Computed values

Compound	Symmetry	Functional	Result	observed
C$_{9}$H$_{14}$CdN$_{3}$NaO$_{10}$	P-1	r2SCAN+rVV10	m$_{e}$* (2° from [100]) 4.9 m_0; electron effective mass at 8° from the normal to the ac plane 45 m_0	-
wurtzite silver(I) iodide	-	r2SCAN+rVV10	effective mass of conduction electrons within the a–b plane 0.21 m_0; effective electron mass in the c direction 0.20 m_0	AgI (phase not stated): electron mass = 0.53 m_e (weighted average over directions)
TiGe$_{2}$O$_{6}$	C2/c	r2SCAN	electron effective mass at 3° from the c axis 2.9 m_0; electron mass parallel to the b-axis 3.2 m_0; effective electron mass at 3° to the a* axis 3.4 m_0	-
KTlGeF$_{6}$	P312	r2SCAN	effective mass of conduction electrons within the a–b plane 0.90 m_0; effective electron mass in the c direction 0.54 m_0	-
Y$_{12}$Ge$_{5}$S$_{28}$	P1	r2SCAN	m$_{e}$* (10° from [100]) 1.9 m_0; electron effective mass m$_{e}$* at 8° to [1−1−1] 2.2 m_0; electron effective mass m$_{e}$* at 8° to [01−1] 6.7 m_0	-
Rb4K2In2O5	C2/m	r2SCAN	electron effective mass perpendicular to the ab plane 0.23 m_0; conduction-band effective mass along a 1.4 m_0; electron mass parallel to the b-axis 2.5 m_0	-
thomsenolite (NaCaAlF$_{6}$·H$_{2}$O)	-	r2SCAN	electron effective mass m$_{e}$* at 8° to [101] 0.58 m_0; effective electron mass m*$_{e}$ (⊥ to that direction) 0.55 m_0	-
BaZn$_{3}$(CO$_{3}$)$_{4}$	R32	r2SCAN	effective mass of conduction electrons within the a–b plane 0.78 m_0; effective electron mass in the c direction 2.8 m_0	-
KAlVCl$_{6}$	P-31c	r2SCAN+U+rVV10	effective mass of conduction electrons within the a–b plane 46 m_0	-
LiLa$_{2}$WO$_{6}$	P2$_{1}$/c	r2SCAN+U	electron mass parallel to the b-axis 2.6 m_0; electron effective mass m$_{e}$* at 27° to [101] 5.0 m_0; electron effective mass m$_{e}$* at 8° to [10−1] 27 m_0	-
Sn$_{3}$Se$_{2}$S$_{2}$	C2/m	r2SCAN+rVV10	electron mass parallel to the b-axis 0.25 m_0; effective electron mass at 15° to the a* axis 0.33 m_0; electron effective mass at 15° from the c axis 2.1 m_0	-
Tl$_{2}$ZrSe$_{3}$	P2$_{1}$/m	r2SCAN+rVV10	electron mass parallel to the b-axis 0.42 m_0; electron effective mass m$_{e}$* at 2° to [10−1] 2.2 m_0; electron effective mass m$_{e}$* at 17° to [101] 20 m_0	-
C$_{10}$H$_{10}$FeN$_{4}$O$_{10}$	P-1	r2SCAN+rVV10	electron effective mass m$_{e}$* at 9° to [110] 5.9 m_0; electron effective mass at 15° from the normal to the ab plane 9.2 m_0; electron effective mass m$_{e}$* at 17° to [1−10] 11 m_0	-
Ga(SO$_{4}$)(OH)	C2/c	r2SCAN	effective electron mass at 14° to the a* axis 0.41 m_0; electron effective mass at 14° from the c axis 0.46 m_0; electron mass parallel to the b-axis 0.59 m_0	-
Tl$_{2}$AuF$_{8}$	C2/m	r2SCAN	electron effective mass m$_{e}$* at 25° to [10−1] 0.39 m_0; electron mass parallel to the b-axis 0.46 m_0; electron effective mass m$_{e}$* at 7° to [101] 0.47 m_0	-
SrAs$_{2}$S$_{4}$	Cc	r2SCAN+rVV10	electron effective mass at 16° from the normal to the ab plane 0.96 m_0; m$_{e}$* (16° from [100]) 1.1 m_0; electron mass parallel to the b-axis 3.0 m_0	-
brannerite-type manganese metavanadate	C2/m	r2SCAN+U	electron mass parallel to the b-axis 1.4 m_0; effective electron mass at 7° to the a* axis 2.0 m_0; electron effective mass at 7° from the c axis 5.8 m_0	-
ScSbSe$_{3}$	P2$_{1}$/m	r2SCAN+rVV10	electron mass parallel to the b-axis 0.38 m_0; conduction-band effective mass along a 0.94 m_0	-
ScTiRuO6	P-31c	r2SCAN	effective mass of conduction electrons within the a–b plane 8.2 m_0; effective electron mass in the c direction 8.6 m_0	-
RaMnO$_{3}$	P6$_{3}$/mmc	r2SCAN+U	effective mass of conduction electrons within the a–b plane 2.5 m_0; effective electron mass in the c direction 1.2 m_0	-
Sr2Cu2ThSe5	C2/m	r2SCAN+rVV10	electron effective mass m$_{e}$* at 3° to [10−1] 0.38 m_0; electron mass parallel to the b-axis 0.46 m_0; electron effective mass m$_{e}$* at 18° to [101] 1.3 m_0	-
Sn$_{3}$W(PO$_{4}$)$_{6}$	R3	r2SCAN	effective mass of conduction electrons within the a–b plane 18 m_0; effective electron mass in the c direction 23 m_0	-
Sn$_{4}$O(PO$_{4}$)$_{2}$	P2$_{1}$/c	r2SCAN	electron effective mass at 5° from the c axis 1.0 m_0; electron mass parallel to the b-axis 2.1 m_0; effective electron mass at 5° to the a* axis 3.2 m_0	-
Na$_{3}$Cr$_{2}$H$_{9}$	P-3m1	r2SCAN	effective mass of conduction electrons within the a–b plane 1.0 m_0; effective electron mass in the c direction 1.1 m_0	-